First-principles data

RbK2Cu3As2 in R-3m was studied in PBEsol, where its bulk modulus equals 27 GPa.
Within r2SCAN, Na2LiCoH6 (sodium lithium cobalt hydride) in Fm-3m is found to have a bulk modulus of 45 GPa.
TiMo4In intermetallic in F-43m (constrained to the TiFe4In lattice) was studied in r2SCAN, where its bulk modulus equals 429 GPa.
Within PBEsol, BiSbO4 in I41/amd is found to have a bulk modulus of 116 GPa.
MgCo2Sn intermetallic in P4/mmm was studied in LDA, where its bulk modulus equals 153 GPa.
Nb2CoAl3 intermetallic in R-3m was studied in SevenNet-l3i5 (machine-learned potential), where its bulk modulus equals 162 GPa.
Pt4Cu3Al intermetallic in I4/mmm was studied in PET-OMAD-S (machine-learned potential), where its bulk modulus equals 199 GPa.
Sc2Rb2As2S in I4/mmm was studied in PET-MAD-S 1.6 (machine-learned potential), where its bulk modulus equals 29 GPa.